Task: estimate the r2SCAN result for Ba2ZrF8(001) [Pnma, #62] (F termination above 2 F).
Answer: outward shift δz of outer F atoms with respect to mid-slab -0.17 Å

Task: estimate the r2SCAN result for BaSnO2(100) [P21/c, #14] (Sn termination above O).
Answer: outward shift δz of outer Sn atoms with respect to mid-slab -0.74 Å

Task: estimate the r2SCAN result for Ba2SnS3F2(001) [Pnma, #62] (2 S termination above a half layer of Ba and S).
Answer: outward shift δz of outer S atoms with respect to mid-slab 0.14 Å

Task: estimate the r2SCAN+rVV10 result for Al2BiSb(110) [I-42d, #122] (Al2BiSb termination above Al2BiSb).
Answer: outward shift δz of outer Al atoms with respect to mid-slab -0.55 Å, outward shift δz of outer Bi atoms with respect to mid-slab 0.32 Å and outward shift δz of outer Sb atoms with respect to mid-slab 0.25 Å

Q: What does r2SCAN give for Mg4Al(001) [Immm, #71] (Mg termination above Mg and Al)?
A: The outward shift δz of outer Mg atoms with respect to mid-slab is -0.03 Å.

Q: What does r2SCAN give for the (11-20) surface of MgHgS2 [P3m1] (ending in MgHgS2 over MgHgS2)?
A: The outward shift δz of outer Hg atoms with respect to mid-slab is -0.23 Å and the outward shift δz of outer Mg atoms with respect to mid-slab is -0.57 Å.

Q: What does r2SCAN give for YMg5Rh6(010) [Cmmm, #65] (Mg2Rh2 termination above YMgRh2)?
A: The outward shift δz of outer Mg atoms with respect to mid-slab is 0.06 Å and the outward shift δz of outer Rh atoms with respect to mid-slab is -0.13 Å.

Q: What does r2SCAN give for the (110) surface of SrZrF6 [Cmme] (ending in F over F and F)?
A: The outward shift δz of outer F atoms with respect to mid-slab is 0.04 Å.

Q: What does r2SCAN give for HZO(211) [P4/nbm, #125] (O (out of HfZrO2) termination above a half layer of O, a half layer of O, HfZrO (out of HfZrO2) and HfZrO2)?
A: The outward shift δz of outer O atoms with respect to mid-slab is 0.01 Å.

Task: estimate the r2SCAN+rVV10 result for manganese phosphorus triselenide(01-12) [R-3, #148] (a half layer of Se termination above Mn, 2 Se and P).
Answer: outward shift δz of outer Se atoms with respect to mid-slab -0.01 Å

Q: What does r2SCAN give for YNiAl4(010) [Cmcm, #63] (a half layer of Al termination above Al)?
A: The outward shift δz of outer Al atoms with respect to mid-slab is -0.28 Å.

Q: What does r2SCAN give for SrCuScTe2S(130) [Cmcm, #63] (Cu termination above SrS)?
A: The outward shift δz of outer Cu atoms with respect to mid-slab is -0.75 Å.

Task: estimate the r2SCAN+rVV10 result for cubic antiperovskite Sr3SnO(111) (a half layer of O termination above Sr3Sn).
Answer: outward shift δz of outer O atoms with respect to mid-slab -0.41 Å

Q: What does r2SCAN+U give for ZnMnSiO4(110) [Cmcm, #63] (a half layer of Mn termination above 3 O)?
A: The outward shift δz of outer Mn atoms with respect to mid-slab is -0.61 Å.

Task: estimate the r2SCAN result for V6O11(102) [P-1, #2] (a half layer of O termination above a half layer of O and 2 O).
Answer: outward shift δz of outer O atoms with respect to mid-slab -0.01 Å

Q: What does r2SCAN give for cesium diuranate(001) [C2/m, #12] (Cs termination above O)?
A: The outward shift δz of outer Cs atoms with respect to mid-slab is -0.29 Å.

Task: estimate the r2SCAN result for the (150) surface of LaMnSi2 [Cmcm] (ending in Mn over Si).
Answer: outward shift δz of outer Mn atoms with respect to mid-slab -0.23 Å

Q: What does r2SCAN give for D022 niobium trialuminide(101) [I4/mmm, #139] (a half layer of Al termination above Al and Nb)?
A: The outward shift δz of outer Al atoms with respect to mid-slab is -0.15 Å.

Task: estimate the r2SCAN result for a (11-20)-oriented surface of beta-BBO (BBO) (O termination above O and 2 Ba).
Answer: outward shift δz of outer O atoms with respect to mid-slab -0.04 Å

Q: What does r2SCAN give for the (100) surface of ZrCoIrIn [F-43m] (ending in half a plane of CoIr over ZrIn)?
A: The outward shift δz of outer Co atoms with respect to mid-slab is -0.33 Å and the outward shift δz of outer Ir atoms with respect to mid-slab is -0.30 Å.

Q: What does r2SCAN give for yttrium pentaphosphate(11-1) [C2/c, #15] (O termination above a half layer of O, 2 O and PO)?
A: The outward shift δz of outer O atoms with respect to mid-slab is 0.10 Å.

Task: estimate the r2SCAN+U result for dysprosium orthoferrite(100) [Pnma, #62] (2 O termination above Dy).
Answer: outward shift δz of outer O atoms with respect to mid-slab -0.24 Å

Q: What does r2SCAN give for Ca3CuIrO6(010) [C2/c, #15] (Ca2O2 termination above Ca)?
A: The outward shift δz of outer Ca atoms with respect to mid-slab is -0.19 Å and the outward shift δz of outer O atoms with respect to mid-slab is -0.04 Å.

Q: What does r2SCAN give for Ba4Sn2O(110) [P21/m, #11] (Ba termination above Ba and Sn)?
A: The outward shift δz of outer Ba atoms with respect to mid-slab is -0.26 Å.

Q: What does r2SCAN give for cubic Laves phase SrPd2(100) (a half layer of Sr termination above 2 Pd)?
A: The outward shift δz of outer Sr atoms with respect to mid-slab is -0.15 Å.

Q: What does r2SCAN+rVV10 give for lead polonide(110) [Fm-3m, #225] (a half layer of PbPo termination above PbPo)?
A: The outward shift δz of outer Pb atoms with respect to mid-slab is -0.39 Å and the outward shift δz of outer Po atoms with respect to mid-slab is 0.03 Å.

Task: estimate the r2SCAN+rVV10 result for lanthanum diarsenide(10-2) [P21/c, #14] (As termination above LaAs).
Answer: outward shift δz of outer As atoms with respect to mid-slab -0.02 Å

Q: What does r2SCAN+rVV10 give for C9H9ClCuN5(011) [P-1, #2] (H termination above a half layer of H and C)?
A: The outward shift δz of outer H atoms with respect to mid-slab is -0.01 Å.

Task: estimate the r2SCAN result for RbAu5(10-10) [P6/mmm, #191] (a half layer of RbAu termination above Au).
Answer: outward shift δz of outer Rb atoms with respect to mid-slab 0.15 Å and outward shift δz of outer Au atoms with respect to mid-slab -0.19 Å

Task: estimate the r2SCAN+rVV10 result for chalcopyrite InGaSb2(001) (a half layer of Sb termination above InGa).
Answer: outward shift δz of outer Sb atoms with respect to mid-slab 0.07 Å

Task: estimate the r2SCAN result for the (010) surface of Y2Pd [Pnma] (ending in Y2Pd over Y2Pd).
Answer: outward shift δz of outer Pd atoms with respect to mid-slab -0.45 Å

Q: What does r2SCAN+U give for Ba2CoO4(101) [Pnma, #62] (2 O termination above Ba)?
A: The outward shift δz of outer O atoms with respect to mid-slab is -0.21 Å.